## Lu3BiMo2O12 (space group P2)
r2SCAN+U results
computed direct band gap: 1.90 eV

## SrRbSb (space group P4/nmm)
DFT (r2SCAN) results
G: 7 GPa
E-modulus: 19 GPa

## ScCuTe₂ (space group P3m1), temperature: 900, bands: hse06, carriers: electrons, doping: 19
strained cells' levels (r2SCAN, without spin-orbit coupling) results
deformation potential constant E1 for electrons: 1.3 eV

## ordered AlSb₀.₅As₀.₅ (space group I-42d)
hybrid DFT (HSE06) results
computed band gap: 1.83 eV

## AlBe₃AgO₅ (space group R3m)
DFT (r2SCAN) results
G: 91 GPa
E-modulus: 236 GPa

## ScHfIrPtSb2 (space group R3m)
r2SCAN+rVV10 results
formation enthalpy: -1.15 eV per atom

## Mo₂S₃ (space group P-1)
r2SCAN+rVV10 results
D_calc: 5.77 g cm⁻³
energy above the convex hull of competing phases: 42 meV/atom
E_coh: 5.10 eV per atom
measured: Mo2S3 (phase not stated): density = 5.91 g/cm³ (monoclinic)

## Ag4WO5 (space group I-4)
r2SCAN+U results
formation enthalpy: -0.96 eV per atom

## sulvanite-type Cu3VTe4 (space group P-43m), temperature: 300
Boltzmann equation in r2SCAN results
orientation-averaged phonon thermal conductivity at room temperature from r²SCAN Boltzmann transport calculations: 6.44 W/(m K)
lattice contribution to the thermal conductivity along the least conducting axis at room temperature, calculated by solving the BTE with the r²SCAN functional: 6.44 W/(m K)
highest-to-lowest directional ratio of lattice thermal conductivity κl at room temperature obtained by solving the BTE with r2SCAN force constants: 1.00
average phonon linewidth-to-frequency ratio at room temperature from the Boltzmann transport equation with r2SCAN: 0.81 %
proportion of κL due to wave-like phonon tunnelling at room temperature (Boltzmann equation, r2SCAN): 0.78 %

## Cu₅Te₄ (space group Pmm2)
DFT (r2SCAN) results
RMS Fermi velocity vF,rms: 5.63 10⁵ m/s
ħω_p,a: 4.61 eV
b-axis plasma energy ħω_p: 4.51 eV
c-axis plasma frequency: 2.49 eV

## VLiO₃ (space group Pbcn)
r2SCAN, of the electrons alone, at long wavelengths results
double refraction: 0.189
optical refractive index: 1.900

## Cd9Ga4Te11 (space group Pmm2)
r2SCAN+rVV10 results
average volume per atom: 32.8 Å³ per atom

## IrHf (space group P2₁/m), non-spin-polarized
DFT (r2SCAN) results
average volume per atom: 17.6 Å³ per atom

## YCa₃O₄ (space group P-31m)
DFT (r2SCAN) results
bulk modulus B0: 85 GPa

## WSc₂C₂N (space group P6₃/mmc)
DFT (r2SCAN) results
net magnetic moment μ: 0.00 μB/atom

## (100) ordered Hg₀.₅Zn₀.₅I₂ surface (space group I4₁cd)
DFT (r2SCAN) results
γ_surf: 0.09 J/m^2